DFT results

formula  space group  system  functional  result
Cs2RbInI4  P2/m  Te substituting for I (next to 3 Cs, 1 In and 2 Rb), 1 in 16  DSH  theoretical E_gap (HOMO-LUMO) 2.564 eV; total spin magnetic moment of the cell 1 μ_B; highest spin moment of any atom 0.292 μ_B
PtBi2  Pnnm  (100) surface, 11.2 Å film  r²SCAN+SOC  mean density of states in a window of roughly ±0.2 eV centred on E_F 0.445 states/eV per atom
Al1 Ga1 In1 N2 P1  C2  -  mBEEF  mean density of states in a window of roughly ±0.4 eV centred on E_F 0.051 states/eV per atom
Ta8Ag  I4/mmm  (100) surface, 9.6 Å film  hybrid DFT (HSE06)  theoretical VBM–CBM gap 0.0 eV